| Compound | Case | Theory | Remark | Result |
|---|---|---|---|---|
| amorphous SiO2 film surface with an areal OH density of 4.1/nm² | reaction O-H* + benzaldehyde → O-(benzaldehyde·H)*, 1.45 nm² supercell, gas pressure 10 Pa | transition-state theory on optB88-vdW//r2SCAN+rVV10 | r2SCAN+rVV10 missed its lab check on sticking probabilities; one patch of a glass that a learned potential made; the slab has a lower form | activation energy for reaction out of the adsorbed state from the Arrhenius equation at 250 °C 1.38 eV; lg(k/s⁻¹) for the reaction starting from the adsorbed state, 250 °C -0.4; log10 of the back-reaction rate constant in s⁻¹ at 250 °C 6.1; log10 of the site-normalised forward rate (s⁻¹) at 250 °C, reverse step neglected -1.0 |
| amorphous Si3N4 film surface with NH2 and NH site densities of 4.3 and 4.3 nm⁻², respectively | reaction N-H* + Ru(acac)3 → N-Ru(acac)2* + Hacac (Ru(acac)3 = tris(acetylacetonato)ruthenium) at a full inhibitor layer of acetic acid (bound by AcOH + NH2* → C2H3O2* + NH3; 4.3 per nm²), less one molecule per cell,, 1.16 nm² supercell, gas pressure 10 Pa | transition-state theory on rev-vdW-DF2//r2SCAN+rVV10 | not checked against measurements; from a constrained structure, not a true saddle; its edge-sharing tetrahedra may be unusually reactive; one patch of a glass that a learned potential made; the slab has a lower form; with estimated vibrations | activation energy for reaction out of the adsorbed state from the Arrhenius equation at 250 °C 2.78 eV; lg(k/s⁻¹) for the reaction starting from the adsorbed state, 250 °C -15.2; base-10 logarithm of the reactive sticking coefficient, 250 °C -25.4 |